formula & space group & system & theory & remark & highest zone-center phonon [cm-1] \\
\hline
Mg3 S2 & R32 & - & PET-OMat-S (machine-learned potential) & without LO-TO splitting & 283 \\
CaF2-type platinum dialuminide & - & - & PET-OMAD-S (machine-learned potential) & without LO-TO splitting & 295 \\
CsCl-type LaCd & - & - & GGA-PBEsol & without LO-TO splitting & 104 \\
C1 Hf1 N1 Ti1 & P3m1 & - & SevenNet-l3i5 (machine-learned potential) & without LO-TO splitting & 787 \\
B2 PdCu & - & uniaxially strained by -1% along [110] & MEAM (force field) & without LO-TO splitting & 179 \\
CaAl2Si2-type BaMg$_{2}$As$_{2}$ & - & - & GGA-PBEsol & without LO-TO splitting & 265 \\
HfVCSi & P4/mmm & - & GGA-PBEsol & without LO-TO splitting & 542 \\
HfMoN2 & P-6m2 & - & r²SCAN & without LO-TO splitting & 477 \\
Mo1 N1 Ti1 & I4$_{1}$md & - & GGA-PBEsol & without LO-TO splitting & 638 \\
HfNbC2 & P4/mmm & - & GGA-PBEsol & without LO-TO splitting & 629 \\
Ga2Ge & I4/mcm & - & GGA-PBEsol & without LO-TO splitting & 185 \\
NbTiCN & P3m1 & - & GGA-PBEsol & without LO-TO splitting & 619 \\